Simulation summary

With vdW-DF2, we obtain for HfZrCo4 (space group F-43m) (1 + 1 superlattice) a density of states within about 0.4 eV of the Fermi energy of 1.439 states/eV per atom.
With RPBE, we obtain for FeMnB<sub>2</sub> (space group #31) a density of states within about 0.4 eV of the Fermi energy of 0.563 states/eV per atom, an electron spin polarization in an energy window around E<sub>F</sub> of -41.40 % and a largest single-site spin moment (m<sub>max</sub>) of 1.773 μ_B.
Calculations on TiCoPtCu (space group #47) with GGA-PBE yield a density of states within about 0.4 eV of the Fermi energy of 0.346 states/eV per atom.
Calculations on EuSrAg2As2 (space group P-3m1) with rSCAN yield a density of states within about 0.4 eV of the Fermi energy of 0.477 states/eV per atom, an electron spin polarization in an energy window around E<sub>F</sub> of 79.01 % and a largest single-site spin moment (m<sub>max</sub>) of 6.526 μ_B.
Calculations on Fe<sub>2</sub>CoNi<sub>2</sub> (space group #8) with LDA yield a density of states within about 0.4 eV of the Fermi energy of 1.134 states/eV per atom, an electron spin polarization in an energy window around E<sub>F</sub> of -47.82 % and a largest single-site spin moment (m<sub>max</sub>) of 2.574 μ_B.
Calculations on MoVTe<sub>2</sub>Se<sub>2</sub> (space group #156) with LDA yield a density of states within about 0.4 eV of the Fermi energy of 0.415 states/eV per atom, an electron spin polarization in an energy window around E<sub>F</sub> of -15.27 % and a largest single-site spin moment (m<sub>max</sub>) of 0.588 μ_B.
With WC, we obtain for HfZrCN (space group #187) ((2,2) superlattice) a density of states within about 0.4 eV of the Fermi energy of 0.265 states/eV per atom.
With GGA-PBE, we obtain for Li<sub>2</sub>MgAg (space group #123) ((1,1) superlattice) a density of states within about 0.4 eV of the Fermi energy of 0.350 states/eV per atom, a Hill shear modulus of 14.81 GPa, a Young's modulus (Voigt–Reuss–Hill average) of 38.66 GPa and a ν<sub>H</sub> of 0.306.